DFT results

* In-Ga-Zn oxide (amorphous, 2:2:1 metal atomic ratio), In atom (bonded to 6 O; 3.50 Å from the defect) at interstitial H (charge +1; as a hydroxyl; nearest metals Zn at 2.4 Å, Zn at 2.4 Å, In at 2.7 Å, In at 3.4 Å and Ga at 3.5 Å): LAK on r²SCAN geometries (remark: such values missed their lab check, which had only other elements; a learned potential made the glass) nuclear quadrupole interaction constant C_Q(¹¹⁵In) -268 MHz
* Pt3 Y5 in P6₃/mcm, r2SCAN lattice parameters and atomic positions: PBEsol + Boltzmann transport with a constant mean free path (remark: not checked against measurements) three-axis average of the transverse orbital MR at a field-mean free path product of 100 T nm 2.5 %, three-axis average of the transverse orbital MR at a field-mean free path product of 1000 T nm 52 %, longitudinal orbital magnetoresistance Δρ/ρ at Bℓ = 100 T nm, averaged over three axes 1.2 %, longitudinal orbital magnetoresistance Δρ/ρ at Bℓ = 1000 T nm, averaged over three axes 22 %
* 180° ferroelectric domain wall lying in the (314̄0) plane of wurtzite CuI, IDB* wall with one kink per 3.5 unit cells, moving by kink propagation, -3% biaxial strain in the basal plane: r²SCAN+rVV10 (remark: not checked against measurements) ΔP (across the wall) 58.5 μC cm⁻²
* isolated H⁰–Sr⁰ atom pair, positive sign corresponds to δ+ on Sr, lowest electronic state obtained: scalar-relativistic r²SCAN electric dipole moment at an internuclear distance of 0.05 Å 0.40 D, electric dipole moment at an internuclear distance of 0.07 Å 0.35 D, electric dipole moment at an internuclear distance of 0.1 Å 0.32 D, electric dipole moment at an internuclear distance of 0.125 Å 0.30 D, electric dipole moment at an internuclear distance of 0.15 Å 0.29 D, electric dipole moment at an internuclear distance of 0.2 Å 0.32 D
* diamond cubic Si in Fd-3m, N on Si's site next to interstitial C, charge -1, C1 symmetry: r2SCAN mean bond length d_N–Si from the defect N to its 3 nearest Si atoms (64-atom host supercell, 1×1×1 k-mesh) 1.772 Å, mean bond length d_C–Si from the defect C to its 4 nearest Si atoms (64-atom host supercell, 1×1×1 k-mesh) 1.984 Å, total magnetic moment (spin contribution) 0 μB
* TiO₂ (anatase, 12 f.u.) with 2 of the Ti sites occupied by Dy and 1 of the O sites vacant, lowest-energy configuration found, zero stress, space group P1, axes of the ideal anatase cell with a ≤ b: r²SCAN+rVV10 (remark: not checked against measurements; the anatase cell is partly reconstructed) unit-cell dimension a 3.591 Å, length of lattice vector b 3.620 Å, lattice parameter c 10.755 Å, V/f.u. 33.98 Å^3, greatest deviation of any interaxial angle from 90° 12.9 degrees
* L10 NiZn, r2SCAN lattice parameters and atomic positions: HSE06 + Boltzmann transport with a constant mean free path (remark: the same calculation in r2SCAN missed its lab check; so anisotropic that a polycrystal's value can lie far from the mean) apparent charge-carrier density from the modulus of the mean Hall constant at 295 K 21.2 ×10²² cm⁻³, carrier Hall mobility normalised to a mean free path of 1 nm at 295 K 0.298 cm2/V·s
* F atom loss from gaseous RhF(OH) to form Rh(OH): CCSD(T)//ωB97X-D3(BJ) (remark: not checked against measurements) energy required to break the bond at T = 0 K 4.44 eV
* amorphous HfO₂ with 6.7 OH/nm², inhibitor layer of butylphosphonic acid (bound by BuPO3H2 + OH* → PC4H10O3* + H2O), surface cell area 1.19 nm²: ωB97M-V//r²SCAN+rVV10 (remark: r2SCAN+rVV10 missed its lab check on layers' densities and losses; one patch of a glass that a learned potential made; sensitive to the site; some protons have moved) mean reaction energy of the molecules added between 0 and 0.8 per nm² -2.28 eV, mean reaction energy of the molecules added between 0.8 and 1.7 per nm² -1.96 eV, mean reaction energy of the molecules added between 1.7 and 2.5 per nm² -2.00 eV, mean reaction energy of the molecules added between 2.5 and 3.3 per nm² -1.30 eV, mean reaction energy of the molecules added between 3.3 and 4.2 per nm² -1.01 eV
* gas-phase reaction GeF4 + NH3 → GeF3(NH2) + HF: r²SCAN-D4//PBE0-D3(BJ) (remark: not checked against measurements) reaction enthalpy ΔHr at T = 298 K 24.7 kJ/mol
* an O vacancy near the interface of amorphous HfO2 on amorphous Al2O3, 0.5 Å into the amorphous HfO2 from interface 2, at a site bonded to 1 Al + 3 Hf: HSE06 (remark: one site in one model; this method missed its lab check) effective correlation energy U_eff at charge state 0 1.45 eV
* the reaction Al(CH3)2Cl* → Al(CH3)Cl* + CH3* on Mo(111): optB88-vdW//rev-vdW-DF2 (remark: the same calculation in rev-vdW-DF2 missed its lab check) reaction barrier measured from the adsorbed reactant 0.52 eV, transition-state level on the energy profile, with the gas-phase reactant as zero -2.62 eV
* Si at the Σ5 (310)[001] symmetric tilt grain boundary in fcc Rh, substituting on the most open Rh site, one solute atom per 0.91 nm²: r2SCAN (remark: this method missed its lab check) E_seg vs. substitutional solute in bulk Rh (E_seg < 0: segregation favored) 0.22 eV
* PtTe2 in P-3m1: PBEsol (remark: without dispersion, so weakly bound layers or chains may lie too far apart) unit cell dimension a 4.044 Å, lattice parameter c 5.141 Å; vs lab value: a = 4.018, c = 5.212 Å (CdI2 type)
* In-Ga-Zn oxide (amorphous, 3:2:1 metal atomic ratio), O atom (neighbours Ga at 1.86 Å (which has 3 O), Zn at 1.98 Å (4 O), In at 2.21 Å (6 O), In at 2.23 Å (6 O); 3.27 Å from the defect) at an O vacancy (charge +1; the missing O was bonded to 3 In and 1 Ga; nearest metals Ga at 1.8 Å, In at 2.3 Å, In at 2.6 Å, In at 2.7 Å and In at 3.7 Å): r2SCAN (remark: not checked against measurements; a learned potential made the glass; this form is never the stable one in HSE06) ¹⁷O Fermi contact term -31.9 MHz, ¹⁷O hyperfine coupling Axx (smallest-magnitude principal value) -24.8 MHz, intermediate-magnitude principal value of the ¹⁷O hyperfine tensor -25.0 MHz, oxygen-17 principal hyperfine parameter A of largest magnitude -45.9 MHz
* CH₂CH adsorbed on Ir(111) already carrying 7.8 CH adsorbates per square nanometre, supercell area of 1.03 nm²: optB88-vdW//rev-vdW-DF2 (remark: the same calculation in rev-vdW-DF2 missed its lab check on clean surfaces) formation energy relative to CH₄(g) and H₂(g) 1.78 eV